GeSi2N4 in P21/m, +1% uniaxial strain along [010] by PBEsol => lattice constant a 7.725 Å, lattice constant b 2.994 Å, lattice constant c 7.756 Å, density 3.935 g/cm³, mean distance to the nearest neighbour 1.751 Å, shortest distance from Ge to its first shell of neighbours 1.823 Å
CaNi<sub>3</sub>Ge<sub>7</sub> in R-3c by PBE => lattice constant a 7.870 Å, lattice constant c 20.08 Å